Calculated properties

YTaN2 (P63/mmc), compare: mixture by PBE against the same mixture => energy in PBE above the mixture of its competing phases 1 meV per atom
In2HfWO8 (P1) by r2SCANh => energy of formation -2.45 eV per atom